BiSbO4 (P21/c) by PBE -> theoretical E$_g$ 1.54 eV
TaPI (P$\bar{6}$m2), +1.5% shear strain between [11-20] and [1-100] by optB88-vdW -> theoretical E$_g$ 0.00 eV